| Crystal | Case | Method | Remark | Ionization energy of occupied level 10, counted from the highest, degenerate levels grouped [eV] | Ionization energy of occupied level 11, counted from the highest, degenerate levels grouped [eV] | Ionization energy of occupied level 12, counted from the highest, degenerate levels grouped [eV] |
|---|---|---|---|---|---|---|
| gaseous GeH(NMe2) | name: (dimethylamido)hydridogermanium | G0W0@ωB97X-D3(BJ)//ωB97X-D3(BJ) | not checked against measurements | 20.7 | 23.1 | 27.8 |